| Compound | System | Theory | Remark | Work function φ [eV] |
|---|---|---|---|---|
| HfSnSiGeTe8 | sheet | PBE | doubtful | 4.6 |